DFT results

## TaGaSrO5 (C2/c, No. 15)
r2SCANh results
magnetization M: 0.00 μ_B/atom

## TlDy6Si2 (P-62m, No. 189)
r²SCAN results
remark: 4f moments left out
magnetization M: 0.55 μ_B/atom

## Pd5Mn (P-62m, No. 189)
r²SCAN results
remark: the magnetic order is undecided
magnetization M: 0.93 μ_B/atom

## Al6Cr (Cmcm, No. 63)
r²SCAN results
magnetization M: 0.00 μ_B/atom

## SnZrO3 (R-3c, No. 167)
r²SCAN results
magnetization M: 0.00 μ_B/atom

## Pb4TiO6 (Cc)
r²SCAN results
magnetization M: 0.00 μ_B/atom

## LaP2 (Cc, No. 9)
r2SCANh results
magnetization M: 0.00 μ_B/atom

## GaCdAsS (R3m, No. 160)
r2SCAN+rVV10 results
magnetization M: 0.00 μ_B/atom